Within SCAN+rVV10, La₂Pt₈NiPd in P6̄m2 is found to have a computed energy band gap of 0.0 eV.

Cd₃Zn₃S₂Se₄ in P3m1 was studied in r²SCAN, where its average volume per atom equals 24 Å³ per atom.

Within v2-sregTM, CdMoN₂ in P6₃mc (-0.5% strain applied along the [0001] axis) is found to have a density of electronic states g(E) within roughly 0.2 eV on either side of the Fermi level of 0.145 states/eV per atom.

NiAs-type titanium monotelluride was studied in r2SCAN+D3(BJ)-ATM, where its computed energy band gap equals 0.0 eV.

CsFeI2Br in C2/m (spins parallel) was studied in HSE06, where its magnetic moment equals 0.8 μB per atom.

Within GGA-PBEsol, Cs₄K₂SbP in P6̄m2 (+2% strain applied along the [0001] axis) is found to have an average volume per atom of 45 Å³ per atom.

ZnTaVO₆ in Cm was studied in MACE-MPA-0 (machine-learned potential), where its average volume per atom equals 12 Å³ per atom.

Within GGA-PBEsol, Ge₂Te₃ in P1 is found to have a formation enthalpy of 0.0 eV/atom.